{"compound": "Mg4Zn4TeSe7", "space_group": "Pm", "method": "r²SCAN", "hole conductivity effective mass (directional harmonic mean) [m0]": 0.472, "MgZnTe2–MgZnSe2 mixing energy (Pm endmembers as reference) [meV per atom]": -3.519}
{"compound": "CoTeMoO6", "space_group": "P2_12_12, No. 18", "system": "free-standing 2D crystal, 1L", "method": "HISS", "remark": "not the ground state", "hole conductivity effective mass (directional harmonic mean) [m0]": 4.161, "largest single-site spin moment (m_max) [Bohr magnetons]": 2.723}
{"compound": "AgIBr2", "space_group": "C2/m, No. 12", "method": "rMGGAC", "remark": "doubtful", "hole conductivity effective mass (directional harmonic mean) [m0]": 0.924}
{"compound": "BaSrSnO4", "space_group": "Cmc2_1, No. 36", "method": "PBEsol", "hole conductivity effective mass (directional harmonic mean) [m0]": 2.024, "Sr2SnO4–Ba2SnO4 mixing energy (Cmce endmembers as reference) [meV per atom]": 14.17}
{"compound": "Hg2MgZn7Se2Te8", "space_group": "Cm", "method": "PBEsol", "remark": "doubtful: the gap is so narrow that the bands may be inverted", "hole conductivity effective mass (directional harmonic mean) [m0]": 0.117}
{"compound": "CaYLuO4", "space_group": "Cmc21", "method": "r²SCAN", "remark": "doubtful", "hole conductivity effective mass (directional harmonic mean) [m0]": 1.431}
{"compound": "K2NaNbO4", "space_group": "I-4, No. 82", "method": "HSE12s", "remark": "doubtful", "hole conductivity effective mass (directional harmonic mean) [m0]": 4.266}
{"compound": "BaCa2MgSi2O8", "space_group": "P-3", "method": "optPBE-vdW", "remark": "doubtful", "hole conductivity effective mass (directional harmonic mean) [m0]": 4.077}
{"compound": "In2Te2S3", "space_group": "C2/m", "method": "r2SCAN+D3(BJ)", "hole conductivity effective mass (directional harmonic mean) [m0]": 0.246}
{"compound": "In2GaP2Sb", "space_group": "I-4m2, No. 119", "method": "r2SCAN+rVV10", "hole conductivity effective mass (directional harmonic mean) [m0]": 0.108}
{"compound": "Ga2SeS", "system": "free-standing 2D crystal", "method": "r²SCAN", "remark": "doubtful", "hole conductivity effective mass (directional harmonic mean) [m0]": 3.104}
{"compound": "Cu2GaBS4", "space_group": "Ama2, No. 40", "method": "r²SCAN", "remark": "doubtful: the gap is so narrow that the bands may be inverted", "hole conductivity effective mass (directional harmonic mean) [m0]": 0.530}